DFT results

At the r²SCAN level, YGa₃N₄ in #25 shows an incompressibility of 162 GPa.
At the r²SCAN level, CeNiPb in #194 (remark: without LO-TO splitting) shows a highest optical phonon frequency at Γ of 187 cm⁻¹.
According to r²SCAN, In₅P₂Bi₂Sb in #5 has a lattice constant a of 14.16 Å, a unit cell dimension b of 6.378 Å, a c-axis lattice parameter of 10.02 Å, a ρ_calc of 6.067 g/cc, an average nearest-neighbour interatomic distance of 2.668 Å and a conventional unit cell angle β of 134.7 degrees.
According to r²SCAN, Ag2AlGaTe4 in Pc has a calculated direct gap E_g,dir of 1.015 eV.
According to r²SCAN+D3(BJ)-ATM, C₅H₆N₂O₄ in #2 (pressurized to 3 GPa) (remark: doubtful) has a conduction-band effective mass of 2.50 m_e.
According to HSE, Ca4Ni4Si3Ge in R3 (+4.5% biaxial strain in the (0001) plane, other dimensions held) has a density of states within about 0.4 eV of the Fermi energy of 0.274 states/eV per atom, a ΔE vs. the undeformed cell of 39.46 meV/atom and a mean in-plane normal stress in the tension-positive convention of 6.560 GPa.
According to r²SCAN+D3(BJ), C₈H₉NOSe in #2 (pressurized to 1.5 GPa) (remark: doubtful) has a conduction-band effective mass of 3.39 m_e.
According to r²SCAN, Mg₂Ge₂P₃As in #6 (P1 ordered phase, 58% dissimilar pairs) has a ρ_calc of 3.277 g/cc, an average nearest-neighbour interatomic distance of 2.372 Å, a lattice constant a of 6.853 Å, a unit cell dimension b of 8.117 Å, a c-axis lattice parameter of 6.891 Å and a conventional unit cell angle β of 107.0 degrees.